First-principles data

With r2SCAN on r2SCAN+rVV10 geometries, we obtain for a surface Mo atom (bonded to 2 O and 10 Mo, and to Cl of the adsorbate; 1.1 Å below the adsorbate-free surface's top heavy atom) beside reacted BCl3 (split into BCl2 (on Mo and O) and Cl (on Mo)) on Mo(110)-(2×1) with 0.5 ML of O in threefold hollow sites (coverage 0.89 per nm²) (remark: other products may be lower) a Bader charge of Mo (ground state) of 0.72 e and a Bader charge of Mo (with the core hole, counting its charge) of 0.26 e.